With DFT-HSE06, we obtain for FeCu₈(110) (I4/mmm) (10.7 Å film) (remark: not the ground state) a magnetic moment per atom of 0.37 Bohr magnetons per atom. With DFT-PBEsol, we obtain for MgTiO₃(100) (P1̄) (5.0 Å film) a surface formation energy of 0.74 J m-2. Calculations on substitutional K on the La site in double perovskite MgLa₂GeO₆ (1 in 6) with DD-RSH-CAM yield a theoretical maximum bandgap in the neighbourhood of the Fermi energy of 4.599 eV, a theoretical energy gap between occupied and unoccupied states of 0.674 eV, a total spin magnetic moment of the cell of 2 μB and a largest atomic spin magnetic moment of 0.534 μB. With HSE12, we obtain for the (100) surface of Nb6WPd (I4/mmm) (9.2 Å film) a theoretical energy band gap of 0.00 eV. With r2SCAN+SOC, we obtain for YbAl2Ge2 (P-3m1) a DOS near EF (about ±0.2 eV) of 2.908 states/eV per atom. With DFT-HSE06, we obtain for La₂Y₃SbO₈I₂ (I4mm) a theoretical energy band gap of 2.85 eV. With DFT-r2SCAN, we obtain for substitutional Zn on the Al site in Ti₈Al₂CN₅ (P3̄m1) (16.7% Zn) a DOS near EF (about ±0.4 eV) of 0.359 states/eV per atom. With DFT-HSE06, we obtain for a neutral S-site vacancy (5-fold site) in CsPS₃ (Immm) (40-atom cell) a theoretical maximum bandgap in the neighbourhood of the Fermi energy of 2.805 eV and a theoretical energy gap between occupied and unoccupied states of 2.805 eV. With HISS, we obtain for β-ThSi₂(112̄0) (12.3 Å film) a theoretical energy band gap of 0.00 eV. Experiment gives bulk ThSi2 (β, P6/mmm) a band gap of 0 eV (a metal, no gap). With DFT-r2SCAN, we obtain for substitutional N on the C site (site 3 of 3) in Hf₄NbC₅ (R3̄m) (1 in 20) a substitution energy E_sub of -1.43 eV. Calculations on Y₂NiZn (P4/mmm) with DFT (LDA) yield a DOS near EF (about ±0.2 eV) of 0.618 states/eV per atom and a ⟨vF⟩ of 4.576 10⁵ m/s. Calculations on a neutral Zn vacancy (site 6 of 7) in Zn7S6Te (R3m) (42-atom cell, from the pure elements) with r2SCAN+D3(BJ)-ATM+SOC (remark: doubtful: it includes the strain energy of another functional's geometry) yield a formation energy of 2.80 eV. With HISS, we obtain for Fe₃AlGe(101̄1) (R3̄m) (16.8 Å film) a magnetic moment per atom of 1.53 Bohr magnetons per atom. Calculations on substitutional Ir on the Co site (site 3 of 3) in Mn₃Co₅Ni₂ (P4/mmm) (20% Ir) with DFT (LDA) (remark: not the ground state) yield a DOS near EF (about ±0.4 eV) of 1.485 states/eV per atom and a spin polarization ratio near the Fermi energy of -5.86 %. With optB86b-vdW, we obtain for the (110) surface of HfTiAg2 (P4mm) (9.4 Å film) a DOS near EF (about ±0.2 eV) of 0.844 states/eV per atom. Calculations on stannite Cu2ZnSiS4 (I-42m) with DFT-r2SCAN yield a cell length a of 5.226 Å and a c lattice constant of 10.48 Å. With r2SCAN+D3(BJ)-ATM+SOC, we obtain for Sb substituting for P in V5P3 (P63/mcm) (1 in 12) a DOS near EF (about ±0.4 eV) of 0.843 states/eV per atom. Calculations on WMoSSe3 (P21/m) with r2SCAN+D3(BJ) yield a formation energy of -0.76 eV/atom. Calculations on substitutional Ta on the Ti site in ZrTiMoCu (F4̄3m) (1 in 8) with r2SCAN+rVV10 yield a DOS near EF (about ±0.4 eV) of 0.743 states/eV per atom. Calculations on MoGaO₃(010) (C2/c) (9.1 Å film) with DFT-PBEsol (remark: not the ground state; doubtful: the cell's symmetry or starting geometry may have kept it from a lower structure) yield an IP of 4.47 eV. With PET-MAD-S 1.6 (machine-learned potential), we obtain for VZn₃Ga₃ (R3̄m) an atomic volume of 15.6 Å^3/atom. With DFT (LDA), we obtain for TiTa (P4/nmm) (remark: doubtful: it includes the strain energy of another functional's geometry) a formation energy of 0.08 eV/atom. Calculations on RbMg₃CdP₃ (Pmm2) with DFT-r2SCAN (remark: doubtful) yield a harmonic mean of the directional hole effective masses of 0.908 m_0. With r2SCAN+SOC, we obtain for Sc₂NbSi₂(100) (P4/mbm) (13.7 Å film) (remark: doubtful: it includes the strain energy of another functional's geometry) a surface formation energy of 2.24 J m-2.